Computed values

Li3CuCl4 [R3m]
functional: r²SCAN50+SOC
atomic volume: 20.1 Å³ per atom

Zn3AsCl3 [Pm]
functional: r²SCAN+rVV10
remark: doubtful: it includes the strain energy of another functional's geometry
formation energy: -0.95 eV/atom

monoclinic K3GeSe3 [C2/m]
functional: LDA
atomic volume: 29.0 Å³ per atom

monoclinic LuAlO3 [P21/m]
functional: LDA
formation energy: -3.61 eV/atom